{"compound": "ScAuGa", "space_group": "#187", "system": "substitutional Hg impurity at the Ga site (Hg_Ga), site fraction 1/12", "method": "r2SCAN+SOC", "remark": "doubtful: it includes the strain energy of another functional's geometry", "ΔE_sub [eV]": 0.82}
{"compound": "Ti2NbAl9", "space_group": "#12", "system": "substitutional Ge impurity at the Al site (Ge_Al) (site 2 of 5), site fraction 1/27", "method": "PBEsol", "ΔE_sub [eV]": -0.10}
{"compound": "ZrCuGe", "space_group": "#139", "system": "substitutional In impurity at the Ge site (In_Ge), site fraction 1/10", "method": "HSE06", "ΔE_sub [eV]": 1.70}
{"compound": "Ag2HgGeSTe3", "space_group": "#8", "system": "substitutional As impurity at the S site (As_S), site fraction 1/4", "method": "r2SCAN+rVV10", "ΔE_sub [eV]": 1.23}
{"compound": "TaSe2", "space_group": "P-6m2", "system": "C substituting for Se (site 1 of 4), 1 in 32", "method": "rVV10", "remark": "doubtful: the cells may differ in a second way, such as a distortion that only some of them made, so their differences needn't come from the stated change", "ΔE_sub [eV]": 2.11}
{"compound": "Fe13Ge3", "space_group": "#221", "system": "substitutional Pd impurity at the Ge site (Pd_Ge), site fraction 1/6", "method": "r2SCAN+rVV10", "remark": "doubtful: it includes the strain energy of another functional's geometry", "ΔE_sub [eV]": 0.29}
{"compound": "LaFBrI", "space_group": "#160", "system": "substitutional S impurity at the I site (S_I), site fraction 1/7", "method": "HSE06+D3(BJ)", "ΔE_sub [eV]": 2.50}
{"compound": "Nb3CrAl2C2", "space_group": "#156", "system": "substitutional Sn impurity at the Al site (Sn_Al) (15-fold site), site fraction 1/8", "method": "r2SCAN+SOC", "ΔE_sub [eV]": 0.52}
{"compound": "TaNb2AlB8", "space_group": "#191", "system": "substitutional W impurity at the Ta site (W_Ta), site fraction 1/4", "method": "r2SCAN+rVV10+SOC", "ΔE_sub [eV]": 1.89}
{"compound": "CsBF4", "space_group": "#62", "system": "substitutional K impurity at the Cs site (K_Cs), site fraction 1/4", "method": "PBEsol", "ΔE_sub [eV]": 0.24}
{"compound": "RhNiSi2", "space_group": "#99", "system": "substitutional Ge impurity at the Si site (Ge_Si) (next to 4 Ni, 2 Rh and 4 Si), site fraction 1/16", "method": "r2SCAN", "ΔE_sub [eV]": 0.61}
{"compound": "Cu2InAlO4", "space_group": "#51", "system": "substitutional Pb impurity at the Cu site (Pb_Cu) (site 1 of 2), site fraction 1/8", "method": "PET-MAD-S 1.6 (machine-learned potential)", "ΔE_sub [eV]": 0.99}
{"compound": "Ta5Mo3", "space_group": "C2/m", "system": "Ti substituting for Ta (site 3 of 3), 1 in 15", "method": "PET-MAD-S 1.6 (machine-learned potential)", "ΔE_sub [eV]": -0.03}
{"compound": "Tl3TaS4", "space_group": "#217", "system": "substitutional Pb impurity at the Tl site (Pb_Tl), site fraction 1/12", "method": "r2SCAN", "ΔE_sub [eV]": 1.36}
{"compound": "MgSc2In", "space_group": "Cmcm", "system": "Cd substituting for In, 1 in 12", "method": "LDA", "remark": "doubtful: it includes the strain energy of another functional's geometry", "ΔE_sub [eV]": 0.56}
{"compound": "Cu2GeS3", "space_group": "#44", "system": "substitutional Te impurity at the S site (Te_S) (next to 2 Cu and 2 Ge), site fraction 1/15", "method": "r2SCAN", "ΔE_sub [eV]": 0.82}
{"compound": "La5Zn2Sn", "space_group": "I4/mcm", "system": "In substituting for Zn, 1 in 8", "method": "r2SCAN+D3(BJ)", "ΔE_sub [eV]": -0.75}
{"compound": "Ti3Zn3N", "space_group": "#227", "system": "substitutional In impurity at the Zn site (In_Zn) (6-fold site), site fraction 1/12", "method": "MS-PBEl", "remark": "doubtful: it includes the strain energy of another functional's geometry", "ΔE_sub [eV]": 0.53}
{"compound": "Ti4Co7Ge6", "space_group": "Im-3m", "system": "Sn substituting for Ge, 1 in 12", "method": "r2SCAN+rVV10", "ΔE_sub [eV]": 1.20}
{"compound": "Sr2MgIn3Al4", "space_group": "#115", "system": "substitutional Cd impurity at the Al site (Cd_Al) (site 1 of 3), site fraction 1/16", "method": "TM", "remark": "doubtful: it includes the strain energy of another functional's geometry", "ΔE_sub [eV]": -0.25}
{"compound": "W3MoS2Te6", "space_group": "Pmm2", "system": "Sb substituting for W (site 3 of 3), 1 in 6", "method": "optB88-vdW", "remark": "doubtful: it includes the strain energy of another functional's geometry", "ΔE_sub [eV]": 2.37}
{"compound": "SrNi3Al2", "space_group": "#191", "system": "substitutional In impurity at the Al site (In_Al), site fraction 1/12", "method": "OFR2", "remark": "doubtful: it includes the strain energy of another functional's geometry", "ΔE_sub [eV]": 0.80}
{"compound": "GaAl6NP6", "space_group": "#8", "system": "substitutional Hg impurity at the Al site (Hg_Al) (site 2 of 6), site fraction 1/18", "method": "TM", "remark": "doubtful: it includes the strain energy of another functional's geometry", "ΔE_sub [eV]": 2.49}
{"compound": "β′-MoO3", "space_group": "#14", "system": "substitutional Na impurity at the Mo site (Na_Mo) (6-fold site), site fraction 1/8", "method": "r2SCAN", "ΔE_sub [eV]": 11.59}